Simulation summary

tetragonal BiAu4Pd3 [I4/mmm] by r²SCAN → shear elastic modulus 20.8 GPa, Young's modulus E 59.3 GPa, Poisson's ratio σ 0.43, density 15.4 g/cm3, hydrostatic bulk modulus 138 GPa, universal elastic anisotropy (AU) 0.66
orthorhombic IrNa3O4 [Cmmm] by r²SCAN → shear elastic modulus 52.7 GPa, Young's modulus E 132 GPa, Poisson's ratio σ 0.25, density 5.84 g/cm3, hydrostatic bulk modulus 84.5 GPa, universal elastic anisotropy (AU) 0.62
orthorhombic Ca2Al3O8H3 [Cmce] by r²SCAN → shear elastic modulus 46.1 GPa, Young's modulus E 119 GPa, Poisson's ratio σ 0.29, density 2.76 g/cm3, hydrostatic bulk modulus 93.2 GPa, universal elastic anisotropy (AU) 0.12 [expt.: density 2.74 g/cm³ (single crystal, X-ray density, X-ray diffraction)]
tetragonal ZnZrHf [I4mm] by r²SCAN → shear elastic modulus 57.6 GPa, Young's modulus E 147 GPa, Poisson's ratio σ 0.28, density 9.29 g/cm3, hydrostatic bulk modulus 112 GPa, universal elastic anisotropy (AU) 1.4
tetragonal Mo4W4Ta [I4/mmm] by r²SCAN → shear elastic modulus 136 GPa, Young's modulus E 353 GPa, Poisson's ratio σ 0.29, density 15 g/cm3, hydrostatic bulk modulus 286 GPa, universal elastic anisotropy (AU) 0.12
V3As2O9 [P4bm] by r2SCAN+U+rVV10 → shear elastic modulus 36.9 GPa, Young's modulus E 91.3 GPa, Poisson's ratio σ 0.24, density 4.34 g/cm3, hydrostatic bulk modulus 27.0 GPa, universal elastic anisotropy (AU) 10
tetragonal Ga3Lu5O [I4/mcm] by r²SCAN → shear elastic modulus 60.5 GPa, Young's modulus E 144 GPa, Poisson's ratio σ 0.19, density 9.55 g/cm3, hydrostatic bulk modulus 78.2 GPa, universal elastic anisotropy (AU) 0.18
anti-CdI2-type tantalum hemicarbide by r²SCAN → shear elastic modulus 149 GPa, Young's modulus E 377 GPa, Poisson's ratio σ 0.27, density 15 g/cm3, hydrostatic bulk modulus 273 GPa, universal elastic anisotropy (AU) 0.53 [expt.: density 14.8 g/cm³ (Mo2C type, pycnometer)]
KCu2VSe4 [Ama2] by r²SCAN → shear elastic modulus 10.5 GPa, Young's modulus E 27.4 GPa, Poisson's ratio σ 0.31, density 4.46 g/cm3, hydrostatic bulk modulus 22.8 GPa, universal elastic anisotropy (AU) 1.3
orthorhombic Co2Sc6Si [Immm] by r²SCAN → shear elastic modulus 44.5 GPa, Young's modulus E 114 GPa, Poisson's ratio σ 0.28, density 4.04 g/cm3, hydrostatic bulk modulus 85.7 GPa, universal elastic anisotropy (AU) 0.13
monoclinic GaCaGe3 [P2_1/m] by r²SCAN → shear elastic modulus 39.7 GPa, Young's modulus E 96.7 GPa, Poisson's ratio σ 0.22, density 4.81 g/cm3, hydrostatic bulk modulus 55.9 GPa, universal elastic anisotropy (AU) 0.37
monoclinic Au2AgLa8 [C2/m] by r²SCAN → shear elastic modulus 15.5 GPa, Young's modulus E 40.8 GPa, Poisson's ratio σ 0.31, density 7.68 g/cm3, hydrostatic bulk modulus 35.5 GPa, universal elastic anisotropy (AU) 0.72
monoclinic AlVTi [C2/m] by r²SCAN → shear elastic modulus 71.0 GPa, Young's modulus E 178 GPa, Poisson's ratio σ 0.25, density 4.44 g/cm3, hydrostatic bulk modulus 120 GPa, universal elastic anisotropy (AU) 1.6
orthorhombic Zr6O2N [Pnnm] by r²SCAN → shear elastic modulus 104 GPa, Young's modulus E 259 GPa, Poisson's ratio σ 0.24, density 6.84 g/cm3, hydrostatic bulk modulus 168 GPa, universal elastic anisotropy (AU) 0.02
cubic PdZrMg2 [F-43m] by r²SCAN → shear elastic modulus 43.2 GPa, Young's modulus E 112 GPa, Poisson's ratio σ 0.30, density 5.53 g/cm3, hydrostatic bulk modulus 91.3 GPa, universal elastic anisotropy (AU) 1.2
orthorhombic PdRu3Ti4 [Pmmm] by r²SCAN → shear elastic modulus 76.8 GPa, Young's modulus E 205 GPa, Poisson's ratio σ 0.34, density 8.49 g/cm3, hydrostatic bulk modulus 210 GPa, universal elastic anisotropy (AU) 0.32